First-principles data

| formula | space group | case | method | remark | result |
|---|---|---|---|---|---|
| reaction Co(acac)3* + H* → Co(acac)2* + Hacac* on Co/Si-terminated CoSi2(110) | - | Hacac: acetylacetone (enol), acac: acetylacetonate | r2SCAN+rVV10//rev-vdW-DF2 | the same calculation in rev-vdW-DF2 missed its lab check; only an estimate, as no saddle converged | activation barrier from reactants adsorbed at infinite separation 1.03 eV |
| clean α-Al2O3(0001) | - | reaction AlCl3(NMe3)* + NMe3(g) → AlCl3(NMe3)2* at a top Al atom (originally bonded to 3 O), cell area 1.37 nm² | ωB97M-V//r2SCAN+rVV10 | not checked against measurements; a state may be metastable | reaction energy of the ligand's uptake -0.33 eV |
| reaction of SiH(OH)2-NHSiH3 (Si3N4 cluster model) with two HF in water to break the Si–N bond | - | extra explicit H2O: 3, etchant: 1 mol/L, preassociated, mechanism: associative | r2SCAN-D4/SMD//B3LYP-D4 | this method missed its lab check | ΔG(separated reactants → reactant complex) at 25 °C 19.5 kJ/mol; Gibbs free energy of the first transition state (Si-F bond formation) relative to the separated reactants at 25 °C 42.2 kJ/mol; Gibbs free energy of the intermediate (adduct) relative to the separated reactants at 25 °C -18.2 kJ/mol; G(product complex) − G(separated reactants) at 25 °C -55.1 kJ/mol |
| HfZrO4 | Pc, #7 | C substituting for O, O site, 2 Hf + 2 Zr neighbours at a mean 2.19 Å, net moment 1 μB at charge +5 and 0 μB at charge +4 | DFT-r2SCAN | it has rearranged away from the named sites; one charge is never the lowest (negative U); an unsure charge correction; a lower structure may be missing; such barriers missed their lab check, and real ones can be far lower | classical electron-capture energy barrier from the crossing of the configuration-coordinate curves, initial charge +5 0.95 eV; non-radiative electron-capture barrier by Marcus theory, starting from charge state +5 0.68 eV |
| interstitial H in amorphous In-Ga-Zn oxide (In:Ga:Zn = 1:1:2) | - | 162-atom sample no. 6 | r2SCAN + transition-state theory | a learned potential made the glass; not checked against measurements | D_H/D_D at 100 °C 2.1 |
| Hf(NMe2)4 adsorbed on Ge(111), with one H on each top Ge atom | - | coverage 0.80 per nm², intact | r2SCAN+rVV10 | - | closest nonbonded contact between adsorbate N and surface H 2.65 Å; largest change in Hf-N bond length on adsorption 0.010 Å; largest change in C-H bond length on adsorption 0.010 Å |
| Si | - | defect pair of substitutional Au and vanadium in an interstitial position, charge +1, spin 1/2, about C2v symmetry, nucleus: V with 9 Si at 2.43 to 2.77 Å and 1 Au at 2.75 Å, part of the defect and with the most spin | PBEsol on HSE06 geometries | the ground state is unsure; may be spin-contaminated | spin density integrated over the atom's Voronoi cell 1.120 electrons |
| diffusion of the pair of substitutional P and a vacancy on Rh sites along the Σ5 (310)[001] symmetric tilt grain boundary in CsCl-type RhAl | - | - | DFT-PBEsol | not checked against measurements; a path might leave an antisite behind | [1-30] migration barrier 4.17 eV; excess migration barrier over bulk for the easiest direction -1.55 eV; migration barrier in the easiest direction minus the bulk's, plus the segregation energy -4.15 eV |
| amorphous SiO2 of low density | - | reaction Si-O + HCl → Si-Cl + H-O of one molecule with one Si-O bond, at one 1.62 Å bond picked as typical, with the attacked Si bonded to 4 O, and the leaving O to 2 Si at an angle of 123° to the bond | PBE0-D3(BJ) on r2SCAN+rVV10 geometries | barely checked against measurements; the glass is a bond-switching model; probably about 0.2 eV too low, to judge by coupled cluster on molecules | TS energy (relative to the isolated molecule and bare glass) 1.88 eV; E_a (from the molecule's lowest state next to the bond) 2.24 eV |
| a single Ge adatom on monolayer MoTe2 | - | - | r2SCAN+rVV10 | functionals disagree on its spin | adatom–Te bond length (shortest) at the most stable site 2.62 Å; z_ad − z_top(clean) at the lowest-energy site 2.53 Å; q_Bader at the most stable adsorption site 0.06 e; magnitude of the adatom's Hirshfeld magnetic moment (spin only) at the lowest-energy site 1.36 Bohr magnetons |
| O interstitial (O_i) near the interface, o-Hf0.5Zr0.5O2(100) on a-SiO2 | - | 1.2 Å into the amorphous SiO2 from interface 1, bonded to 1 O + 1 Si at charge +2, bonded to 1 Hf + 1 Si at charge -2, Fermi level at the VBM of orthorhombic Hf0.5Zr0.5O2, against O2 molecules | HISS | one site in one model; not checked against measurements | formation energy (q = 0) 0.94 eV; formation energy (q = -1) 4.21 eV |
| In-Ga-O in the amorphous phase (In:Ga at. ratio 1:5) | - | In atom (neighbours O at 2.10, 2.15, 2.18, 2.18, 2.21 and 2.42 Å; nearest metal Ga at 2.98 Å; 3.75 Å from the defect) at an O vacancy holding one H (charge 0; as H on metal; the missing O was bonded to 3 Ga; nearest metals Ga at 2.1 Å, Ga at 2.3 Å, Ga at 2.5 Å, Ga at 3.2 Å and In at 3.4 Å) | DFT-r2SCAN | a learned potential made the glass; this form is never the stable one in HSE06 | integrated s spin density within the atom's PAW sphere 0.002 electrons; n_p↑ − n_p↓ within the atomic PAW sphere 0.000 electrons; d contribution to the atomic spin moment inside the PAW sphere 0.000 electrons |
| wet chemical oxidation of the Ge-Si bond in SiGe (cluster model Ge(OH)2F-SiH3) by HO2⁻ in water | - | 3 additional explicit water molecules, 1 M etchant, stepwise oxidation | B3LYP-D4/C-PCM | this method missed its lab check; another path, with a much lower barrier, may be taken instead; ωB97M-V's barriers for Ge and SiGe are far above those from measured etch rates | Gibbs free energy rise ΔG (25 °C, between the two barrier-defining points of ωB97M-V) 33.6 kJ/mol |
| o-HfO2 | Pca2_1, #29 | Al in an interstitial position, Δμ_i = 0 for all elements, relative to the elemental phases | DFT-HSE06 | a lower state may be missing; not checked against measurements | defect formation energy at the valence band maximum (q = -3) 21.69 eV |
| structurally rearranged model of a-Si3N4 with F and NH species | - | one impact of a neutral 15 eV Ar atom, θ = 0°, impact point 0.1 Å from the uppermost Si atom, impact parameter 0.69 Å to an F at +0.6 Å and 0.10 Å to an Si at −0.8 Å relative to the top, T_s = 0 K, depth positive below the highest host atom, negative above | r2SCAN molecular dynamics | one trajectory, not a mean; a learned potential made the glass | instantaneous slab kinetic energy (t = 1.3 fs) 0.00 eV; instantaneous slab kinetic energy (t = 8.8 fs) 0.00 eV; instantaneous slab kinetic energy (t = 16.3 fs) 0.08 eV; instantaneous slab kinetic energy (t = 23.8 fs) 2.14 eV; instantaneous slab kinetic energy (t = 25.3 fs) 3.17 eV; instantaneous slab kinetic energy (t = 38.8 fs) 7.58 eV |
| bare GaP(110) | - | etch step *PH2 + *PH → *P + PH3(g) (PH3 forming from PH2 and a neighbouring PH; once the site has reacted with 3 HBr), 1.25 nm² cell | r2SCAN+rVV10 | the initial surface may have a lower form; the product's form varies between like surfaces | ZPE correction to the reaction energy, separated products -0.09 eV |
| bixbyite In2O3 | Ia-3 | N on O's site next to interstitial H, net spin 1 μB at charge +1 and 0 μB at charge 0, in a metastable form at charge +1 | HISS | one charge is never the lowest (negative U) | generalised configuration coordinate offset ΔQ between the +1 and 0 charge states 2.75 amu^½ Å; largest atomic displacement between the +1 and 0 charge states 0.15 Å |
| the reaction P(CH3)2* → PCH3* + CH3* on Al/Cu-terminated θ-CuAl2(101) | - | - | RPBE//rev-vdW-DF2 | the surface itself rearranges | transition-state energy relative to the adsorbed reactant 1.62 eV |
| a bilayer of GaSe-type Ga2SSe (Se-Ga-Ga-S from the bottom) on GaSe sliding from AbbA BccB to AbbA CaaC stacking | - | sites lettered from the bottom, anions in capitals, strained to a common lattice | r2SCAN+rVV10 | not checked against measurements; the shear stress is rough | peak interlayer shear stress (out of AbbA CaaC stacking) 257 MPa |
| zinc-blende InP | F-43m | Ag on In's site, net spin 2 μB at charge 0 and 1 μB at charge -1 | HISS | such barriers missed their lab check, and real ones can be far lower | non-radiative electron-capture barrier by Marcus theory, starting from charge state 0 2.11 eV; Marcus barrier for hole capture in charge state -1 0.12 eV |
| Mo | Im-3m, #229 | Al-H pair (Al on Mo's site and interstitial H), supercell of 108 sites, pair distance 3.62 Å, 1 shared host neighbour, H with 4 neighbouring Mo | DFT-r2SCAN | - | V_rel(pair) − ΣV_rel(isolated defects) 0.0 Å3; max. displacement of a matrix atom 0.09 Å; Al Bader charge 1.05 e; nearest Al–Mo separation 2.75 Å; offset Δr(Al) from the lattice site 0.01 Å; H Bader charge -0.52 e |
| interfacial In dangling bond backed by two As and one O, with Cl added, in Al2O3 on In-terminated InAs(001) | - | in InAs, 0.5 Å from the lower cation-terminated InAs(001)/Al2O3 interface (no. 2) | DFT-r2SCAN | one site in one model; a nearby site is lower; a lower state of another sort isn't counted; the site was built around H, so may be tight; a lower structure may be missing; includes a wider rearrangement of the stack; not checked against measurements | binding energy with respect to free atomic chlorine (positive if favorable) for a Fermi level at the InAs valence band edge 1.96 eV; energy cost of removing the bound Cl as a free atom with E_F at mid-gap of InAs 1.96 eV; Cl binding energy relative to the gas-phase atom (positive when bound, electron chemical potential at the InAs CBM) 1.96 eV |
| single Sn atom on freestanding monolayer 1H-MoSe2 with an O_Se substitutional defect in the upper face | - | adsorption from the upper side, 81 sheet atoms per supercell | HSE06+rVV10 on r2SCAN+rVV10 geometries | - | HOMO energy relative to the vacuum level on the atom's side -4.39 eV; LUMO energy relative to the vacuum level on the atom's side -3.90 eV |
| reactant complex of the gas-phase protolysis Al(CH3CH(CH3)O)(CH3)2 + N2H4 → Al(CH3CH(CH3)O)(NH2NH)(CH3) + CH4 | - | spin-zero state | ωB97X-D3(BJ) | - | S − ΣS(free reactants) at 298 K, 1 bar -185.4 J/(mol K); overall charge on the first reactant's atoms by Hirshfeld (stockholder) partitioning -0.27 e |